Co₂NiInC (P4/mmm) by DFT (r2SCAN) → abs(CQ) for Ni 6.33 MHz, maximum nickel nuclear quadrupole resonance (NQR) frequency 3.16 MHz, indium electric field gradient (Vzz) -2.75 ×10²¹ V/m², electric field gradient asymmetry η at the indium nucleus 0.00, abs(CQ) for In 51.3 MHz, maximum indium nuclear quadrupole resonance (NQR) frequency 8.55 MHz
SrLaGe3 (Cmcm) by DFT (r2SCAN) → abs(CQ) for La 22.8 MHz, maximum lanthanum nuclear quadrupole resonance (NQR) frequency 4.87 MHz
VNiRuPt (Pmmm) by DFT (r2SCAN) → abs(CQ) for Ni 7.49 MHz, maximum nickel nuclear quadrupole resonance (NQR) frequency 4.00 MHz, ruthenium electric field gradient (Vzz) -5.86 ×10²¹ V/m², electric field gradient asymmetry η at the ruthenium nucleus 0.80, abs(CQ) for Ru 65.2 MHz, maximum ruthenium nuclear quadrupole resonance (NQR) frequency 17.8 MHz
CuZnGaSe₃ (Cm) by DFT (r2SCAN) → abs(CQ) for Zn 4.38 MHz, maximum zinc nuclear quadrupole resonance (NQR) frequency 1.17 MHz, gallium electric field gradient (Vzz) -3.82 ×10²¹ V/m², electric field gradient asymmetry η at the gallium nucleus 0.41, abs(CQ) for Ga 15.8 MHz, maximum gallium nuclear quadrupole resonance (NQR) frequency 8.11 MHz
Ba₂AuZn (P4/mmm) by DFT (r2SCAN) → abs(CQ) for Zn 5.06 MHz, maximum zinc nuclear quadrupole resonance (NQR) frequency 1.52 MHz
Na₂CuP₂O₇ (C2/c) by r2SCAN+U → abs(CQ) for Cu 55.6 MHz, maximum copper nuclear quadrupole resonance (NQR) frequency 27.9 MHz, phosphorus electric field gradient (Vzz) 5.25 ×10²¹ V/m², electric field gradient asymmetry η at the phosphorus nucleus 0.61
SrEuTcH₆ (F4̄3m) by DFT (r2SCAN) → abs(CQ) for Eu 154 MHz, maximum europium nuclear quadrupole resonance (NQR) frequency 46.3 MHz, technetium electric field gradient (Vzz) 10.3 ×10²¹ V/m², electric field gradient asymmetry η at the technetium nucleus 0.00, abs(CQ) for Tc 32.0 MHz, maximum technetium nuclear quadrupole resonance (NQR) frequency 5.34 MHz
RbNaFe2I8 (P-3) by r2SCAN+U+rVV10 → abs(CQ) for Na 0.234 MHz, maximum sodium nuclear quadrupole resonance (NQR) frequency 0.117 MHz, iron electric field gradient (Vzz) -0.24 ×10²¹ V/m², electric field gradient asymmetry η at the iron nucleus 0.40
MgCo₆Ge₆ (P6/mmm) by DFT (r2SCAN) → abs(CQ) for Co 25.4 MHz, maximum cobalt nuclear quadrupole resonance (NQR) frequency 5.22 MHz
LaY₂ScS₄ (P2/m) by DFT (r2SCAN) → abs(CQ) for Sc 1.41 MHz, maximum scandium nuclear quadrupole resonance (NQR) frequency 0.298 MHz
KSrP (Pnma) by r2SCAN+rVV10 → abs(CQ) for Sr 19.3 MHz, maximum strontium nuclear quadrupole resonance (NQR) frequency 3.16 MHz, phosphorus electric field gradient (Vzz) 1.10 ×10²¹ V/m², electric field gradient asymmetry η at the phosphorus nucleus 0.77
ZrSbSe (Immm) by DFT (r2SCAN) → abs(CQ) for Sb 328 MHz, maximum antimony nuclear quadrupole resonance (NQR) frequency 93.3 MHz, selenium electric field gradient (Vzz) -4.01 ×10²¹ V/m², electric field gradient asymmetry η at the selenium nucleus 0.61